{"compound": "InGa4Al3P8 (indium gallium aluminum phosphide)", "space_group": "R3m", "method": "HSE06", "energy of formation [eV per atom]": -0.6}
{"compound": "SrCuSi3 (strontium copper silicide)", "space_group": "I4mm", "method": "r2SCAN", "resistivity from phonons at 300 K (in the basal plane) [μΩ cm]": 10.93, "resistivity from phonons at 300 K (along c) [μΩ cm]": 60.04, "electron-phonon coupling constant λ": 0.375, "electrons' mean free path at 300 K [nm]": 13.70}
{"compound": "PbMg4Se5 (lead magnesium selenide)", "space_group": "Imm2", "method": "HSE06", "calculated band gap [eV]": 2.2}
{"compound": "Ga2CaP2O7", "space_group": "R32", "method": "HSE06", "calculated smallest direct gap [eV]": 5.099}